At the r²SCAN + SOC level, LuNi₅ (space group P6/mmm, No. 191) shows an orbital contribution to the Lu magnetic moment with spins oriented along the c axis of -0.009 μB and a m_orb(Lu) for M ∥ a of -0.009 μB.